According to HSE06 on r2SCAN geometries (VASP), Be_Ga at the (111) CTB in GaP in F-43m (a rotation twin, charge -1, relative to its site in the bulk on the polar fault's lower-energy side) (remark: not checked against measurements; uncertain by about 0.005 eV from the potential step across the fault) has an E_site (hexagonal stacking, 1.2 Å from the fault midplane toward the anion face) of 0.029 eV, a segregation energy in a cubic-stacked layer 2.0 Å from the fault centre towards the cation face of 0.013 eV and a segregation energy in a cubic-stacked layer 5.1 Å from the fault centre towards the cation face of 0.001 eV. At the PBEsol on rescaled r2SCAN geometries (VASP) level, Ge-site Al substitution at the I3 (T2) fault lying in the (0001) plane of Ge in P6_3/mmc (charge -1, relative to its site in the bulk) (remark: not checked against measurements) shows a relative energy of the site with local hexagonal stacking at a distance of 1.2 Å from the middle of the fault of 0.004 eV, an E_site at d = 2.1 Å from the fault center (cubic layer) of 0.000 eV and a relative energy of the site with local hexagonal stacking at a distance of 5.3 Å from the middle of the fault of 0.000 eV. According to PBEsol on rescaled r2SCAN geometries (VASP), P on Sb's site at the intrinsic stacking fault on (111) in InSb in F-43m (charge 0, relative to its site in the bulk) (remark: not checked against measurements) has an E_site (hexagonal stacking, 0.5 Å from the fault midplane toward the anion face) of 0.012 eV, a segregation energy in a hexagonally stacked layer 3.3 Å from the fault centre towards the cation face of 0.012 eV and a site energy at 4.3 Å from the fault center toward the anion face (cubic stacking) of 0.009 eV. At the r2SCAN (VASP) level, B on Si's site at the extrinsic stacking fault on (111) in Si in Fd-3m (charge 0, with its carrier, as in a heavily doped crystal, relative to its site in the bulk) (remark: not checked against measurements) shows an E_site at d = 1.2 Å from the fault center (cubic layer) of -0.039 eV, a relative energy of the site with local hexagonal stacking at a distance of 2.0 Å from the middle of the fault of -0.007 eV, a relative energy of the site with local hexagonal stacking at a distance of 4.3 Å from the middle of the fault of 0.004 eV, an E_site at d = 5.1 Å from the fault center (cubic layer) of -0.027 eV and an E_site at d = 13.8 Å from the fault center (cubic layer) of -0.001 eV. According to r2SCAN (VASP), interstitial Na at the intrinsic stacking fault on (111) in GaAs in F-43m (charge +1, relative to its lowest site in the bulk on the polar fault's lower-energy side) (remark: not checked against measurements; uncertain by about 0.005 eV from the potential step across the fault) has a site energy at 1.6 Å from the fault center toward the cation face, next to 3 Ga and 3 As of -0.443 eV, a site energy at 4.5 Å from the fault center toward the cation face, next to 4 Ga and 6 As of -0.014 eV, an E_site (4.5 Å from the fault midplane toward the anion face, neighbors: 4 As) of 0.154 eV, a defect site energy at a distance of 5.3 Å from the central plane of the fault in the cation-face direction (coordination: 4 As) of 0.158 eV and an E_site (11.1 Å from the fault midplane toward the anion face, neighbors: 4 As) of 0.166 eV. At the r2SCAN (VASP) level, Sb on In's site at the intrinsic stacking fault on (111) in InAs in F-43m (charge 0, relative to its site in the bulk) (remark: not checked against measurements) shows a segregation energy in a hexagonally stacked layer 0.4 Å from the fault centre towards the cation face of -0.075 eV, an E_site (hexagonal stacking, 3.1 Å from the fault midplane toward the anion face) of -0.018 eV, a segregation energy in a cubic-stacked layer 4.0 Å from the fault centre towards the cation face of -0.051 eV and a segregation energy in a cubic-stacked layer 11.1 Å from the fault centre towards the cation face of -0.003 eV. According to RPBE on rescaled r2SCAN geometries (VASP), Au-site Li at the (111) ISF in Au in Fm-3m (relative to its site in the bulk) (remark: not checked against measurements) has a relative energy of the site with local hexagonal stacking at a distance of 1.2 Å from the middle of the fault of 0.017 eV, an E_site at d = 3.6 Å from the fault center (cubic layer) of 0.005 eV and an E_site at d = 6.0 Å from the fault center (cubic layer) of 0.001 eV. At the RPBE on rescaled r2SCAN geometries (VASP) level, a vacant Al site at the coherent twin boundary lying on the (111) plane in Al in Fm-3m (relative to its site in the bulk) (remark: not checked against measurements) shows a relative energy of the site with local hexagonal stacking at a distance of 0.0 Å from the middle of the fault of 0.054 eV and an E_site at d = 2.3 Å from the fault center (cubic layer) of -0.044 eV. At the HSE06 on r2SCAN geometries (VASP) level, P-site Sn at the (111) ISF in InP in F-43m (charge -1, relative to its site in the bulk on the polar fault's lower-energy side) (remark: not checked against measurements; uncertain by about 0.005 eV from the potential step across the fault) shows an E_site (hexagonal stacking, 0.4 Å from the fault midplane toward the anion face) of 0.018 eV, a segregation energy in a hexagonally stacked layer 3.0 Å from the fault centre towards the cation face of 0.030 eV and a site energy at 3.9 Å from the fault center toward the anion face (cubic stacking) of 0.004 eV. According to PBEsol on rescaled r2SCAN geometries (VASP), substitutional Ti on the Si site at the (4,4) quadruple Shockley stacking fault on the (0001) plane in SiC in P6_3mc (4H polytype, Zhdanov numbers counted towards the Si face, charge 0, relative to its cubic site in the bulk) (remark: not checked against measurements) has an E_site (hexagonal stacking, 0.9 Å from the fault midplane toward the anion face) of 0.082 eV and a segregation energy in a cubic-stacked layer 1.6 Å from the fault centre towards the cation face of 0.008 eV. According to RPBE on rescaled r2SCAN geometries (VASP), Ag-site Li at the (111) ISF in Ag in Fm-3m (relative to its site in the bulk) (remark: not checked against measurements) has a relative energy of the site with local hexagonal stacking at a distance of 1.2 Å from the middle of the fault of -0.004 eV and an E_site at d = 3.6 Å from the fault center (cubic layer) of 0.000 eV. According to r2SCAN (VASP), Al-site In at the (111) ISF in AlSb in F-43m (charge 0, relative to its site in the bulk) (remark: not checked against measurements) has a segregation energy in a hexagonally stacked layer 0.5 Å from the fault centre towards the cation face of -0.018 eV, an E_site (hexagonal stacking, 3.1 Å from the fault midplane toward the anion face) of -0.015 eV, a segregation energy in a cubic-stacked layer 4.0 Å from the fault centre towards the cation face of -0.002 eV and a segregation energy in a cubic-stacked layer 11.2 Å from the fault centre towards the cation face of 0.000 eV.